Computed values

MoTe2, sheet by revPBE -> ionization potential 4.71 eV
CdF2, sheet, +1% biaxial strain in its plane by r2SCAN -> ionization potential 9.03 eV
SnO, sheet by PBEsol -> ionization potential 5.41 eV
AgPb4O4Cl, sheet, -0.5% biaxial strain in its plane by HSE06 -> ionization potential 6.36 eV
ordered BiBr1.5I1.5, sheet by HSE06@PBE (remark: doubtful) -> ionization potential 7.31 eV
ZrSSe, sheet by HSE06 (remark: doubtful) -> ionization potential 6.15 eV
ScGe2SbS5, sheet, uniaxial Δa/a_0 = -2%, with a the shortest lattice vector by HSE06 (remark: doubtful) -> ionization potential 6.79 eV
Sc2Ge2Se5, sheet by LDA -> ionization potential 5.87 eV
GeS, sheet, on the lattice of GeSe by LDA -> ionization potential 5.26 eV
Bi3SbS6, sheet by PBE (remark: doubtful) -> ionization potential 6.15 eV
NiCl2, sheet, ε_biax = +1.2% in plane by PBE+U -> ionization potential 7.80 eV
InSb3Se6, sheet by HSE06@PBE (remark: doubtful) -> ionization potential 5.43 eV
CdSnCl6, sheet by LDA -> ionization potential 8.14 eV
WCu2S2Se2, sheet, ε_biax = -1.6% in plane by HSEsol (remark: doubtful: the step to a band edge, which was taken from another method's bands, may not hold here) -> ionization potential 6.28 eV
PtHfSSe3, sheet, ε_biax = +2% in plane by PBE (remark: doubtful) -> ionization potential 5.55 eV
PtSnSe4, sheet, ε_biax = -2% in plane by LDA -> ionization potential 5.48 eV
ordered BiSbTe1.5Se1.5, sheet, ε_biax = +1.6% in plane by PBE -> ionization potential 5.41 eV
HgSnSeTe, sheet by PBE (remark: doubtful) -> ionization potential 4.59 eV
GeSb2S4, sheet by r2SCAN (remark: doubtful) -> ionization potential 5.16 eV
ordered Hf0.5Zr0.5SSe, sheet, ε_biax = +1% in plane by revPBE -> ionization potential 5.85 eV
ordered Hf0.5Zr0.5Se2, sheet, uniaxial Δa/a_0 = +3%, with a the shortest lattice vector by LDA -> ionization potential 5.62 eV
Sb2OS2, sheet, uniaxial ΔL/L_0 = +2.4% along the in-plane direction orthogonal to a shortest lattice vector by r2SCAN -> ionization potential 5.61 eV
CaH2O2, sheet by PBEsol+D3(BJ) -> ionization potential 4.86 eV
SnSb2Te4, sheet, +1.5% biaxial strain in its plane by r2SCAN -> ionization potential 5.14 eV
ZrSeTe, sheet by HSE06 -> ionization potential 6.30 eV
BiSb3Se2Te4, sheet, +0.5% biaxial strain in its plane by HSE06@PBE -> ionization potential 5.39 eV
GaIn5Te2Se4, sheet, ε_biax = +3% in plane by PBE (remark: doubtful) -> ionization potential 5.73 eV
ZrS2, sheet by HSEsol -> ionization potential 7.06 eV
Sn3TiS7Se, sheet by PBE -> ionization potential 6.47 eV
SnHfSeS3, sheet, ΔL/L_0 = +1.6% along the in-plane direction orthogonal to a shortest lattice vector, other dimensions clamped by HSE06 -> ionization potential 7.04 eV
InTe, sheet, lattice fixed to that of InSe by r2SCAN -> ionization potential 5.14 eV
AlBr3, sheet by PBE -> ionization potential 7.01 eV